First-principles data

Q: What does optB88-vdW//rev-vdW-DF2 give for Si2H6 adsorbed on Si-terminated NbSi2(10-12) precovered with 13.7 Si per nm² (1.53 nm² cell) (remark: the same calculation in rev-vdW-DF2 missed its lab check on clean surfaces; the layer has a lower arrangement that the search missed)?
A: The adsorption energy ΔE_ads (exothermic negative) is -0.54 eV.

Q: What does RPBE-D3//r²SCAN+rVV10 give for Hf(NEtMe)4 adsorbed on hydroxylated monoclinic HfO2(-111), with 2.3 terminal OH, 2.3 bridging OH and 2.3 H2O per nm² (adsorbed without dissociation, 0.76/nm²) (remark: not checked against measurements; at best metastable, as a reacted form is lower in r2SCAN+rVV10; a bond of the surface opens)?
A: The adsorbate binding energy Eb (more negative = stronger binding) is -1.13 eV.

Q: What does ωB97M-V//r²SCAN+rVV10 give for AsH3 adsorbed on bare GaAs(110) (coverage 0.74 per nm², intact) (remark: the same calculation in r2SCAN+rVV10 missed its lab check)?
A: The adsorbate binding energy Eb (more negative = stronger binding) is -0.67 eV.

Task: estimate the r²SCAN+rVV10//rev-vdW-DF2 result for CoH(PF3)4 adsorbed on Co/Si-terminated CoSi2(110) (remark: the same calculation in rev-vdW-DF2 missed its lab check).
Answer: adsorption energy ΔE_ads (exothermic negative) -0.65 eV and reaction energy to form it from solid cobalt and gaseous HF, PH3 and H2 -9.08 eV

Task: estimate the RPBE-D3//r²SCAN+rVV10 result for acetic acid adsorbed on α-cristobalite SiO2(101) with 4.9 OCH3 per nm² (adsorbed without dissociation, 0.61/nm²) (remark: not checked against measurements; distant slab atoms move, so it may depend on the cell's size).
Answer: adsorbate binding energy Eb (more negative = stronger binding) -0.43 eV

Q: What does r²SCAN+rVV10 give for aniline adsorbed on fluorinated wurtzite ZnO(0001), with 5.6 bridging F per nm² (adsorbed without dissociation, 0.92/nm²) (remark: not checked against measurements; the slab has an unscreened polarization field; a bond of the surface opens)?
A: The adsorbate binding energy Eb (more negative = stronger binding) is -2.14 eV.

Q: What does optB88-vdW//rev-vdW-DF2 give for SiH(CH3)3 adsorbed on Ru(0001) precovered with 3.1 Me-amd per nm² (1.59 nm² cell, Me-amd: N,N'-dimethylacetamidinate) (remark: the same calculation in rev-vdW-DF2 missed its lab check on clean surfaces)?
A: The adsorption energy ΔE_ads (exothermic negative) is -0.56 eV.

Task: estimate the rev-vdW-DF2 result for Si2H6 adsorbate on RuSi(110) in the CsCl structure, terminated by both Ru and Si, carrying 14.4 preadsorbed Si per nm² (slab area 0.97 × 10⁻¹⁴ cm² per cell) (remark: this method missed its lab check on clean surfaces).
Answer: adsorption energy ΔE_ads (exothermic negative) -0.37 eV

Q: What does rev-vdW-DF2 give for SiH3Cl adsorbed on Si-terminated PtSi(011) (b < a < c) precovered with 15.8 Si nm⁻² (slab area 1.58 × 10⁻¹⁴ cm² per cell) (remark: this method missed its lab check on clean surfaces; the search may have missed a lower arrangement of the layer)?
A: The adsorption energy ΔE_ads (exothermic negative) is -0.37 eV and the shift in adsorption energy vs. the clean surface (positive if weaker) is -0.06 eV.

Task: estimate the HSE06-D3//r²SCAN+rVV10 result for Ti(OiPr)4 adsorbed on fluorinated rutile TiO2(110), with 5.2 terminal F and 5.2 bridging F per nm² (coverage 0.65 per nm², intact) (remark: not checked against measurements; partly dissociated, with a bond stretched by over 18%; depends on the slab's thickness; the surface is metastable, as it has a lower form; at best metastable, as a reacted form is lower in r2SCAN+rVV10).
Answer: adsorbate binding energy Eb (more negative = stronger binding) -0.95 eV

Task: estimate the HSE06-D3//r²SCAN+rVV10 result for MoO2Cl2 adsorbed on AlN(0001) with 3/4 ML F (three F per four top Al atoms) (adsorbed without dissociation, 1.00/nm²) (remark: not checked against measurements; the slab has an unscreened polarization field; a bond of the surface opens).
Answer: adsorbate binding energy Eb (more negative = stronger binding) -3.20 eV

Q: What does vdW-DF2 give for CF2 adsorbed on bare Ni(100) (coverage 1.04 per nm², intact) (remark: the same calculation in r2SCAN+rVV10 missed its lab check; at best metastable, as a reacted form is lower in r2SCAN+rVV10)?
A: The adsorbate binding energy Eb (more negative = stronger binding) is -2.15 eV.

Task: estimate the RPBE//rev-vdW-DF2 result for Al(CH3)2Cl on hfac-precovered (2.2 nm⁻²) Al-terminated θ-CuAl2(001) (1.83 nm² cell, hfac: hexafluoroacetylacetonate) (remark: the same calculation in rev-vdW-DF2 missed its lab check on clean surfaces; the layer rearranges into a lower form than its reference; the layer has a lower arrangement that the search missed; the search may have missed a lower arrangement of the layer).
Answer: adsorption energy ΔE_ads (exothermic negative) 0.66 eV

Task: estimate the RPBE//rev-vdW-DF2 result for MoO2Cl2 adsorbed on Si-terminated Mo3Si(110) precovered with 17.7 Mo per nm² (1.35 nm² cell) (remark: the same calculation in rev-vdW-DF2 missed its lab check on clean surfaces; an adsorbed state may be short-lived; it may split as it lands).
Answer: adsorption energy ΔE_ads (exothermic negative) -5.58 eV

Task: estimate the r²SCAN+rVV10 result for adsorbed CH4 on Cu(100) with a c(2×2) Cl overlayer at 0.5 ML coverage in four-fold hollow sites (adsorbed without dissociation, 0.99/nm²) (remark: not checked against measurements).
Answer: adsorbate binding energy Eb (more negative = stronger binding) -0.13 eV

Task: estimate the rev-vdW-DF2//r²SCAN+rVV10 result for InMe3 adsorbed on bare tetragonal SrTiO3(001), SrO-ended (adsorbed without dissociation, 0.83/nm²) (remark: not checked against measurements; the real surface's reconstruction is left out).
Answer: adsorbate binding energy Eb (more negative = stronger binding) -1.83 eV

Q: What does r²SCAN+rVV10//rev-vdW-DF2 give for SiCl3CH3/NiSi(010) (Ni/Si-terminated, axis convention b < a < c) (remark: the same calculation in rev-vdW-DF2 missed its lab check)?
A: The adsorption energy ΔE_ads (exothermic negative) is -0.49 eV and the ΔEf [CH4(g)/SiH4(g)/HCl(g)/H2(g) reference] is -2.98 eV.

Task: estimate the HSE06-D3//r²SCAN+rVV10 result for N2O adsorbed on fluorinated bixbyite Y2O3(111), with 3.1 bridging F per nm² (coverage 0.52 per nm², intact) (remark: not checked against measurements).
Answer: adsorbate binding energy Eb (more negative = stronger binding) -0.48 eV

Q: What does optB88-vdW//rev-vdW-DF2 give for Al(CH3CH(CH2)CH3)3 adsorbed on Al-terminated NiAl(100) (remark: the same calculation in rev-vdW-DF2 missed its lab check; some starts fell apart, so it may be short-lived)?
A: The adsorption energy ΔE_ads (exothermic negative) is -1.93 eV and the reaction energy of formation from solid aluminum, gaseous CH4 and gaseous H2 is 5.64 eV.

Q: What does HSE06-D3//r²SCAN+rVV10 give for RuCp2 adsorbed on Ge(110), with one H on each top Ge atom (coverage 0.74 per nm², intact) (remark: not checked against measurements)?
A: The adsorbate binding energy Eb (more negative = stronger binding) is -0.52 eV.

Task: estimate the rev-vdW-DF2 result for Mo(C6H6)2 adsorbed on the H-precovered (4.8 nm⁻²), Si-terminated (112) surface of tetragonal MoSi2 (slab area 1.65 × 10⁻¹⁴ cm² per cell) (remark: this method missed its lab check on clean surfaces).
Answer: adsorption energy ΔE_ads (exothermic negative) -1.11 eV and shift in adsorption energy vs. the clean surface (positive if weaker) -0.07 eV

Task: estimate the rev-vdW-DF2 result for Si2Cl6 adsorbed on Si-terminated C54-TiSi2(111) precovered with 8.8 Cl per nm² (1.36 nm² cell) (remark: this method missed its lab check on clean surfaces; the surface itself rearranges; the layer rearranges into a lower form than its reference; the layer has a lower arrangement that the search missed; the search may have missed a lower arrangement of the layer; may include a further rebuilding of the surface).
Answer: adsorption energy ΔE_ads (exothermic negative) -0.46 eV and shift in adsorption energy vs. the clean surface (positive if weaker) 0.03 eV

Task: estimate the ωB97M-V//r²SCAN+rVV10 result for acetylacetone (enol) adsorbed on fluorinated α-Al2O3(1-102), with 8.2 terminal F and 8.2 bridging F per nm² (adsorbed without dissociation, 0.82/nm²) (remark: not checked against measurements; the surface is metastable, as it has a lower form; a bond of the surface opens).
Answer: adsorbate binding energy Eb (more negative = stronger binding) -2.77 eV

Q: What does RPBE//rev-vdW-DF2 give for Al(N(CH3)2)3 adsorbed on Al/Sc-terminated Al3Sc(111) precovered with 15.3 Al per nm² (slab area 2.03 × 10⁻¹⁴ cm² per cell) (remark: the same calculation in rev-vdW-DF2 missed its lab check on clean surfaces; the surface itself rearranges)?
A: The adsorption energy ΔE_ads (exothermic negative) is -1.00 eV and the shift in adsorption energy vs. the clean surface (positive if weaker) is -0.68 eV.

Q: What does r²SCAN+rVV10 give for SiMe3(NMe2) adsorbed on bare tetragonal W2N(001), of the β-Mo2N type (coverage 0.68 per nm², intact) (remark: this method missed its lab check; the surface is metastable, as it has a lower form; at best metastable, as a reacted form is lower in r2SCAN+rVV10)?
A: The adsorbate binding energy Eb (more negative = stronger binding) is -1.75 eV.

Q: What does rev-vdW-DF2 give for HfCp2Cl2 adsorbed on Hf/N-terminated HfN(100) (remark: this method missed its lab check)?
A: The adsorption energy ΔE_ads (exothermic negative) is -1.76 eV and the reaction energy to form it from solid hafnium and gaseous CH4, HCl and H2 is 4.97 eV.

Task: estimate the RPBE//rev-vdW-DF2 result for Si2H6 adsorbed on the Br-precovered (6.4 nm⁻²), Si-terminated (112) surface of tetragonal WSi2 (slab area 1.24 × 10⁻¹⁴ cm² per cell) (remark: the same calculation in rev-vdW-DF2 missed its lab check on clean surfaces; the surface itself rearranges; the layer has a lower arrangement that the search missed).
Answer: adsorption energy ΔE_ads (exothermic negative) 0.32 eV and shift in adsorption energy vs. the clean surface (positive if weaker) 0.12 eV

Q: What does RPBE//rev-vdW-DF2 give for a single Cl atom bound to the Al/Ir-terminated IrAl(110) slab already bearing 3.9 I adatoms per nm² (slab area 1.02 × 10⁻¹⁴ cm² per cell) (remark: the same calculation in rev-vdW-DF2 missed its lab check on clean surfaces)?
A: The adsorption energy ΔE_ads (exothermic negative) is -2.30 eV and the shift in adsorption energy vs. the clean surface (positive if weaker) is 0.48 eV.

Task: estimate the optB88-vdW//rev-vdW-DF2 result for Si-terminated NiSi2(111) with 5.2 Cl per nm² preadsorbed plus a further adsorbed Cl atom (slab area 1.15 × 10⁻¹⁴ cm² per cell) (remark: the same calculation in rev-vdW-DF2 missed its lab check on clean surfaces).
Answer: adsorption energy ΔE_ads (exothermic negative) -3.33 eV and shift in adsorption energy vs. the clean surface (positive if weaker) 0.24 eV

Task: estimate the RPBE//rev-vdW-DF2 result for (CH3)3CNH2 adsorbed on Mo(110) precovered with 2.3 acac per nm² (1.75 nm² cell, acac: acetylacetonate) (remark: the same calculation in rev-vdW-DF2 missed its lab check on clean surfaces; the layer has a lower arrangement that the search missed).
Answer: adsorption energy ΔE_ads (exothermic negative) 0.69 eV

Q: What does rev-vdW-DF2//r²SCAN+rVV10 give for CO/monolayer MoSe2, freestanding (adsorbed without dissociation, 0.66/nm²) (remark: not checked against measurements)?
A: The adsorbate binding energy Eb (more negative = stronger binding) is -0.10 eV.

Task: estimate the RPBE//rev-vdW-DF2 result for O2 adsorbed on Rh(211) precovered with 1.7 (Cp) per nm² (1.78 nm² cell) (remark: the same calculation in rev-vdW-DF2 missed its lab check on clean surfaces; it may split as it lands; the search may have missed a lower arrangement of the layer).
Answer: adsorption energy ΔE_ads (exothermic negative) -1.74 eV